{"formula": "GaCo₄Fe₂Si", "sg": "P4/mmm", "xc": "r2SCAN", "mass density [g/cc]": 8.28, "decomposition energy ΔEd (compound minus competing phases) [meV/atom]": -6, "energy of cohesion [eV atom⁻¹]": 4.82, "total DOS at the Fermi energy [per eV per atom]": 0.17}
{"formula": "LaLiO₂", "sg": "P2₁/c", "xc": "HSE06", "E_f [eV atom⁻¹]": -2.9}
{"formula": "Co₂ScSi₂", "sg": "I4/mmm", "xc": "PBE", "E_f [eV atom⁻¹]": -0.8}
{"formula": "Sn₂Ni₃Hf", "sg": "P3̄m1", "xc": "PBE", "mean atomic volume [A^3/atom]": 16}
{"formula": "Ti₂O₃", "sg": "C2/c", "xc": "r²SCAN+U", "E_f [eV atom⁻¹]": -3.1, "observed": "Ti2O3 (trigonal, R-3c): formation enthalpy -1521 kJ/mol (298 K)"}
{"formula": "TaBe2B5", "sg": "P-4m2", "xc": "r2SCAN", "calculated VBM–CBM gap [eV]": 0.0}
{"formula": "PtNi₂Fe", "sg": "I4/mmm", "xc": "r²SCAN+rVV10", "maximum atomic magnetic moment μ_max [μ_B]": 3.25, "μ_0M_s [T]": 1.22, "magnitude of the spin polarization at the Fermi level [%]": 66, "energy advantage of parallel spin alignment over the best alternative arrangement [meV per magnetic atom]": 103}
{"formula": "chalcopyrite CuBS₂", "xc": "r2SCAN", "mass density [g/cc]": 4.09, "decomposition energy ΔEd (compound minus competing phases) [meV/atom]": -16, "energy of cohesion [eV atom⁻¹]": 4.44}
{"formula": "CoAsS", "sg": "P2₁3", "xc": "r2SCAN", "K0 [GPa]": 142}
{"formula": "BeAg₄F₄", "sg": "F4̄3m", "xc": "HSE06", "calculated VBM–CBM gap [eV]": 2.9}
{"formula": "Ta₃BO₉", "sg": "P3", "xc": "a learned potential, which relaxed it where DFT didn't", "MLFF-relaxed volume [A^3/atom]": 16.09, "ML-potential formation energy at its own relaxed geometry [eV atom⁻¹]": -2.852, "energy above the hull after geometry optimization with a machine-learning force field alone [meV/atom]": 193}
{"formula": "ZnK₂Te₂", "sg": "P4̄m2", "xc": "r2SCAN", "mass density [g/cc]": 3.98, "decomposition energy ΔEd (compound minus competing phases) [meV/atom]": 110, "energy of cohesion [eV atom⁻¹]": 2.48}
{"formula": "Cu₄CaP₂", "sg": "P4₂/mnm", "xc": "r²SCAN+rVV10", "mass density [g/cc]": 6.03, "decomposition energy ΔEd (compound minus competing phases) [meV/atom]": -25, "energy of cohesion [eV atom⁻¹]": 4.21, "total DOS at the Fermi energy [per eV per atom]": 0.17}
{"formula": "MoCsF₄", "sg": "P4/mmm", "xc": "r2SCAN", "E_f [eV atom⁻¹]": -2.8}
{"formula": "Zn₃Si₂S₇", "sg": "P1", "xc": "r2SCAN", "E_f [eV atom⁻¹]": -0.8}
{"formula": "Mo₂BrF₅", "sg": "I4₁md", "xc": "r²SCAN+U", "E_f [eV atom⁻¹]": -2.4}
{"formula": "VFe₃O₆", "sg": "R3", "xc": "r2SCAN", "calculated VBM–CBM gap [eV]": 0.2}
{"formula": "CdPt₂La₂", "sg": "P4/mbm", "xc": "r2SCAN", "E_f [eV atom⁻¹]": -1.1}
{"formula": "Ti5B6H6", "sg": "P-6m2", "xc": "PBE", "mass density [g/cc]": 4.18, "decomposition energy ΔEd (compound minus competing phases) [meV/atom]": 99, "energy of cohesion [eV atom⁻¹]": 5.20, "total DOS at the Fermi energy [per eV per atom]": 0.28}
{"formula": "YLa₅Ge₂N₂", "sg": "P4mm", "xc": "r2SCAN", "mass density [g/cc]": 6.61, "decomposition energy ΔEd (compound minus competing phases) [meV/atom]": 191, "energy of cohesion [eV atom⁻¹]": 5.08, "total DOS at the Fermi energy [per eV per atom]": 0.50}
{"formula": "MoPtAl6", "sg": "P4/nmm", "xc": "r2SCAN", "mean atomic volume [A^3/atom]": 20}
{"formula": "C15 Laves phase Ir₂Ce", "xc": "r2SCAN", "maximum atomic magnetic moment μ_max [μ_B]": 0.36, "μ_0M_s [T]": 0.08, "magnitude of the spin polarization at the Fermi level [%]": 4, "energy advantage of parallel spin alignment over the best alternative arrangement [meV per magnetic atom]": 3}
{"formula": "AgCsI₃", "sg": "I4/mmm", "xc": "r2SCAN", "net magnetic moment μ [Bohr magnetons per atom]": 0.0}
{"formula": "CdPdSm", "sg": "P6̄2m", "xc": "r2SCAN", "mass density [g/cc]": 9.16, "decomposition energy ΔEd (compound minus competing phases) [meV/atom]": -11, "total DOS at the Fermi energy [per eV per atom]": 0.66}